At the harmonic transition-state theory on RPBE//rev-vdW-DF2 level, the reaction Mo(CH3)Cl3* + H* → MoCl3* + CH4* on the Mo(110) surface (remark: probably too high; only an estimate, as no saddle converged; further bonds break past the saddle) shows a log₁₀(k_−1/s⁻¹), reverse step, per site with θ = 1 for each reacting adsorbate, T = 300 °C of 3.4.